Simulation summary

We ran r2SCAN on the (11-22) surface of AlSnAsO6 (space group P312) and found that its surface energy per unit area is 1.6 J/m².

When G-type neodymium disilicate(1 0 -1) surface is calculated with r2SCAN, the surface energy per unit area is 0.9 J/m².

We ran r2SCAN on iron trigallide(2 1 2) surface (space group P42/mnm) (no spin) (remark: may be polar) and found that its surface energy per unit area is 1.5 J/m².

We ran r2SCAN on a (02-21)-oriented surface of Y2Mn3Fe intermetallic (space group R-3m) and found that its surface energy per unit area is 1.4 J/m².

We ran r2SCAN+rVV10 on sodium sulfite(0001) surface (space group P-3) (remark: may be polar) and found that its surface energy per unit area is 0.9 J/m².

We ran r2SCAN+rVV10 on Ta2In2CS2(0001) surface (space group R-3m) and found that its surface energy per unit area is 0.3 J/m².

When manganese dioxide(1 1 0) surface (space group Pbcn) is calculated with r2SCAN, the surface energy per unit area is 1.2 J/m².

We ran r2SCAN+rVV10 on a (0 1 0)-oriented surface of Ag2Hg intermetallic (space group Immm) and found that its surface energy per unit area is 1.1 J/m².

We ran r2SCAN+rVV10 on the (101) surface of Bi2O3 (space group P-421c) and found that its surface energy per unit area is 0.6 J/m².

When CuAl4As3TeSe(1 0 1) surface (space group Imm2) is calculated with r2SCAN (remark: may be polar), the surface energy per unit area is 0.7 J/m².

When CuZn2Au3Si2Te8(1 1 0) surface (space group P-4) is calculated with r2SCAN, the surface energy per unit area is 0.3 J/m².

We ran r2SCAN on a (2 1 0)-oriented surface of niobium rhodium germanide Nb12RhGe3 (space group Fm-3) and found that its surface energy per unit area is 2.3 J/m².

We ran r2SCAN on β-lead dioxide(1 0 0) surface (space group P42/mnm) and found that its surface energy per unit area is 0.9 J/m².

When rock-salt tin monophosphide(1 1 1) surface (space group Fm-3m) is calculated with PBEsol, the surface energy per unit area is 0.6 J/m².

When the (001) surface of Cs2Ag3 (space group Immm) is calculated with PBEsol, the surface energy per unit area is 0.1 J/m².

We ran r2SCAN on the (10-12) surface of MgV2B6 (space group R-3m) and found that its surface energy per unit area is 2.9 J/m².

We ran r2SCAN on a (01-11)-oriented surface of potassium sodium fluoride K2Na5F (space group P-3m1) and found that its surface energy per unit area is 0.2 J/m².

We ran r2SCAN+rVV10 on Zn2AsCl(1 0 1) surface (space group I-42d) and found that its surface energy per unit area is 0.4 J/m².

When a (1 0 1)-oriented surface of lanthanum oxide LaO2 (space group I4/mmm) is calculated with r2SCAN, the surface energy per unit area is 0.1 J/m².

We ran r2SCAN on the (310) surface of GaSn7 (space group P-43m) and found that its surface energy per unit area is 0.7 J/m².

When a (0 2 1)-oriented surface of cadmium manganese aluminum fluoride CdMnAlF7 (space group P21/m) is calculated with r2SCAN+U, the surface energy per unit area is 0.5 J/m².

We ran r2SCAN+rVV10 on the (100) surface of Ag3Au3Ge10P12 (space group C2) (remark: may be polar) and found that its surface energy per unit area is 1.0 J/m².

When a (0001)-oriented surface of hafnium tin sulfide HfSnS3 (space group R-3) is calculated with r2SCAN, the surface energy per unit area is 0.1 J/m².

When Sr2Bi2ZnTi3O12(2 0 -1) surface (space group C2) is calculated with r2SCAN, the surface energy per unit area is 1.1 J/m².

We ran r2SCAN on the (0001) surface of TbBiO3 (space group R-3) and found that its surface energy per unit area is 0.2 J/m².

We ran r2SCAN on K2Zn2As2Br(0 0 1) surface (space group I4/mmm) and found that its surface energy per unit area is 0.3 J/m².

We ran PBEsol on a (0001)-oriented surface of barium niobium oxide BaNb3O6 (space group P-62m) and found that its surface energy per unit area is 0.9 J/m².

We ran r2SCAN on yttrium antimonide(10-11) surface (space group P-6m2) and found that its surface energy per unit area is 0.8 J/m².

When Ge3P7Se3(1 0 1) surface (space group P21) is calculated with r2SCAN+rVV10, the surface energy per unit area is 0.5 J/m².

We ran r2SCAN+rVV10 on 3R-CuRhO2(11-23) surface and found that its surface energy per unit area is 1.8 J/m².

We ran r2SCAN+rVV10 on the (100) surface of Ti2Co2SnTe (space group I-42d) (no spin) (remark: may be polar) and found that its surface energy per unit area is 2.3 J/m².

We ran r2SCAN on a (11-21)-oriented surface of copper aluminum germanide CuAl6Ge2 (space group P-62m) and found that its surface energy per unit area is 0.7 J/m².